Computed values

Calculations on HfIn5Pt4 [C2/m] with vdW-DF2 (remark: doubtful: it includes the strain energy of another functional's geometry) yield an energy of mixing from Hf3Pt2 and In3Pt2 in the P-3m1 structure of -43.11 meV/atom.